DFT results

layered hexagonal aluminum nitride(10-10) surface (P6_3/mmc), 14.3 Å film by MS2 (remark: doubtful: it includes the strain energy of another functional's geometry) => γ_surf 2.04 J/m^2
Ni (nickel), (111) face, 16.3 Å film by MACE-MPA-0 (machine-learned potential) => γ_surf 2.61 J/m^2 [lab value: Ni (Fm-3m): mean surface energy = 1.94 J/m² (at melting point, in vacuum, zero creep)]
rutile-type ruthenium dioxide(100) surface, 11.2 Å film by PBE => γ_surf 1.38 J/m^2
trigonal lithium hexafluorozirconate(10-10) surface, 12.9 Å film by PBEsol => γ_surf 0.28 J/m^2
RbMnSb (P4/nmm), (100) surface, 4.6 Å film by PBEsol (remark: not the ground state) => γ_surf 0.36 J/m^2
HgZnSe2 (R3m), (11-20) surface, 6.2 Å film by PET-MAD-S 1.6 (machine-learned potential) => γ_surf 0.31 J/m^2
TaNb3N4 (Imm2), (100) surface, 7.3 Å film by LDA (remark: doubtful: it includes the strain energy of another functional's geometry) => γ_surf 3.43 J/m^2
4H hexagonal silver(0001) surface, 7.0 Å film by LDA (remark: doubtful: it includes the strain energy of another functional's geometry) => γ_surf 1.21 J/m^2 [lab value: Ag (Fm-3m): mean surface energy = 1.14 J/m²]
GeSnSSe(11-20) surface (R3m), 4.0 Å film by r2SCAN => γ_surf 0.17 J/m^2
ε-titanium monoxide(10-11) surface, 9.5 Å film by PBEsol => γ_surf 1.77 J/m^2
Zn2CdS2Se(100) surface (Imm2), 5.9 Å film by PET-OMAD-S (machine-learned potential) => γ_surf 0.45 J/m^2
Al2In3P5(11-20) surface (R3m), 8.2 Å film by PBE => γ_surf 0.62 J/m^2
TiCu4S4(001) surface (I-42m), 5.3 Å film by PBE => γ_surf 0.31 J/m^2
NbTi2N3(001) surface (I4/mmm), 19.4 Å film by PBEsol (remark: doubtful: it includes the strain energy of another functional's geometry) => γ_surf 1.72 J/m^2
NiO2 (I4/m), (110) surface, 13.3 Å film by PET-MAD-S 1.6 (machine-learned potential) => γ_surf 0.81 J/m^2
wurtzite indium phosphide(10-10) surface (P6_3mc), 7.2 Å film by r2SCAN (remark: doubtful: it includes the strain energy of another functional's geometry) => γ_surf 0.62 J/m^2 [lab value: InP (F-43m): surface energy = 0.86 J/m² (single crystal, (110) face, indentation bend fracture)]
MnP-type platinum silicide(010) surface, 7.3 Å film by MACE-MPA-0 (machine-learned potential) => γ_surf 1.46 J/m^2
Al2AsP (Pmc21), (010) surface, 13.6 Å film by PBE (remark: doubtful: it includes the strain energy of another functional's geometry) => γ_surf 0.66 J/m^2
vacancy-ordered double perovskite cesium tin(IV) iodide(111) surface, 6.7 Å film by r2SCAN (remark: doubtful: it includes the strain energy of another functional's geometry) => γ_surf 0.06 J/m^2
MgCdSSe (P3m1), (11-20) surface, 12.5 Å film by MACE-MPA-0 (machine-learned potential) => γ_surf 0.31 J/m^2
ZnSnO3 (C2/m), (001) surface, 7.6 Å film by r2SCAN (remark: doubtful: it includes the strain energy of another functional's geometry) => γ_surf 1.02 J/m^2
MgZnSSe (P3m1), (11-20) surface, 12.1 Å film by PET-MAD-S 1.6 (machine-learned potential) => γ_surf 0.39 J/m^2
wurtzite MgSe (P63mc), (10-10) surface, 11.0 Å film by PBEsol => γ_surf 0.46 J/m^2
rutile tin dioxide(001) surface (P4_2/mnm), 4.8 Å film by PET-OMAD-S (machine-learned potential) => γ_surf 2.13 J/m^2
Hf2SiSn(010) surface (P2_1/m), 7.8 Å film by PBE (remark: doubtful: it includes the strain energy of another functional's geometry) => γ_surf 1.38 J/m^2
Co2ThSi2(100) surface (I4/mmm), 4.0 Å film by r2SCAN (remark: doubtful: it includes the strain energy of another functional's geometry) => γ_surf 2.02 J/m^2
zinc-blende boron phosphide(110) surface, 9.6 Å film by LDA (remark: doubtful: it includes the strain energy of another functional's geometry) => γ_surf 2.35 J/m^2
GeSiO4(010) surface (Cmmm), 9.2 Å film by PBE+D3(BJ) (remark: doubtful: it includes the strain energy of another functional's geometry) => γ_surf 1.44 J/m^2
L10 NiZn (P4/mmm), (110) surface, 9.6 Å film by PBE => γ_surf 1.59 J/m^2
CsCl-type cobalt aluminide(110) surface, 8.0 Å film by PET-OMat-S (machine-learned potential) => γ_surf 2.10 J/m^2
GaPO4 (gallium phosphate) (I-4), (100) face, 4.9 Å film by MACE-MPA-0+D3(BJ) (machine-learned potential) => γ_surf 0.93 J/m^2
rutile hafnium oxide(001) surface, 8.0 Å film by r2SCAN => γ_surf 2.31 J/m^2